formula & symmetry & theory & interband ε2 (0.5 eV) & interband ε2 (0.75 eV) & interband ε2 (1 eV) & interband ε2 (1.25 eV) & interband ε2 (1.5 eV) & interband ε2 (2 eV) \\
\hline
Y$_{3}$Rh$_{2}$Sn$_{4}$ & C2/m, no. 12 & r2SCAN meta-GGA & 52 & 36 & 25 & 20 & 20 & 18 \\